Computed values

formula  space group  functional  result
BrClIn2Te2  #6  optB86b-vdW  volume per atom 34.1 Å³ per atom
BaLi4Sb2  #194  r2SCAN  volumetric mass density 3.91 g cm⁻³; energy above the convex hull of competing phases 12 meV per atom; cohesive energy 2.83 eV atom⁻¹
S4TiZr  #10  r2SCAN  formation energy -1.62 eV atom⁻¹
hexagonal BiNa3  #194  r2SCAN+rVV10  volume per atom 30.3 Å³ per atom